Calculations on the (001) surface of rock-salt ThN in Fm-3m (12.8 Å film) with r2SCAN yield a DOS within ~0.2 eV of E_F of 0.456 states/eV per atom.
Calculations on Ba2MgSeO6 in Fm-3m, #225 with HSE06 yield a mean atomic volume of 12.5 Å^3/atom.
Calculations on the Y4CoPd(001) surface in C2/c, #15 (10.2 Å slab) with LDA (remark: doubtful: it includes the strain energy of another functional's geometry) yield a surface energy of 1.35 J m⁻².
Calculations on cubic perovskite BaNbO3 with MS-PBEl (remark: doubtful) yield a DOS within ~0.4 eV of E_F of 0.287 states/eV per atom.
Calculations on V_Sc^0 (next to 2 C and 1 N) in Sc8C3N in R-3m, #166 (supercell size: 24 atoms, reference: pure elements) with N12 (remark: doubtful: it includes the strain energy of another functional's geometry) yield a formation energy E_f of 4.01 eV.
With LDA, we obtain for Hf_Sc in Sc2In2AlN5 in R-3m, #166 (1 of 8 replaced) (remark: doubtful: it includes the strain energy of another functional's geometry) an energy of substitution of 0.71 eV.
With optPBE-vdW, we obtain for La4SnSe3 in I4/mmm, #139 a theoretical electronic band gap of 0.00 eV.
With PBEsol, we obtain for the FePt3Ni3(11-20) surface in R3m, #160 (4.0 Å slab) a surface energy of 2.39 J m⁻².
Calculations on SrNi2Si2 in I4/mmm, #139 with MACE-MPA-0 (machine-learned potential) yield an elastic tensor component C44 of 56.64 GPa, a ν_H of 0.209, a polycrystalline longitudinal sound velocity of 4.973 km s⁻¹, a S-wave velocity of the polycrystalline material of 3.016 km s⁻¹ and a Θ_D (elastic) of 386.4 K.
With PET-OMat-S (machine-learned potential), we obtain for V_Ta^0 in Be17Ta2 in R-3m, #166 (38-atom host supercell, Be-rich regime) a formation energy E_f of 1.47 eV.
With r2SCAN, we obtain for PtCoCu2 in I-4m2, #119 a total magnetic moment per atom of 0.56 μ_B/atom.
With GW (G₀W₀@r2SCAN), we obtain for SeS in P1, #1 a theoretical largest E_g near the Fermi energy of 1.973 eV and a theoretical energy separation between the highest filled and lowest empty states of 1.973 eV.
Calculations on the NpIrSn(10-10) surface in P-62m, #189 (19.0 Å slab) with LDA yield a DOS within ~0.2 eV of E_F of 2.708 states/eV per atom, a near-E_F spin polarization of 83.85 % and a maximum spin magnetic moment on a single atom of 3.406 Bohr magnetons.
Calculations on a sheet of CrPd2O6 in C2/m (1 layer) with rVV10 yield a formation energy of -0.86 eV/atom.
With PBEsol, we obtain for BaLaS2F in P4/nmm a CBM effective mass of 0.45 m₀.
With HSE06, we obtain for Y6C2PS3 in C2/m, #12 a DOS within ~0.4 eV of E_F of 0.142 states/eV per atom.